Computed values

compound	symmetry	functional	calculated G₀W₀+SOC gap difference Eg(direct) − Eg(fundamental) [eV]
rhombohedral InAlO3	R3c	G0W0@r2SCAN (with r2SCAN's spin-orbit coupling added)	0.00